Calculated properties

Within r2SCAN+D4, TiNF [P4/nmm] is found to have a density ρ of 3.95 g/cc and an electronic DOS g(EF) of 0.033 per eV per atom.